| Formula | Symmetry | Case | Functional | Density of states within about 0.2 eV of the Fermi level [states/eV per atom] | Spin polarisation near the Fermi level [%] | Largest spin moment on one atom [μB] | Energy relative to the unstrained cell [meV/atom] | Mean in-plane stress, positive in tension [GPa] |
|---|---|---|---|---|---|---|---|---|
| Co1 Fe3 Ni2 | P4/mmm, tetragonal | -1% biaxial strain in the (001) plane | DFT (PBE) | 0.872 | -52.90 | 2.646 | 1.730 | -2.343 |